Calculated properties

formula  case  method  remark  binding energy of occupied level 1 (counted from the highest, with levels of like energy grouped) [eV]  binding energy of occupied level 2 (counted from the highest, with levels of like energy grouped) [eV]  binding energy of occupied level 3 (counted from the highest, with levels of like energy grouped) [eV]  binding energy of occupied level 4 (counted from the highest, with levels of like energy grouped) [eV]  binding energy of occupied level 5 (counted from the highest, with levels of like energy grouped) [eV]  binding energy of occupied level 6 (counted from the highest, with levels of like energy grouped) [eV]
gaseous Si(SiH3)  name: (silyl)silicon  G0W0@ωB97X-D3(BJ)//ωB97X-D3(BJ)  not checked against measurements  8.0  9.0  9.4  12.6  14.3  15.1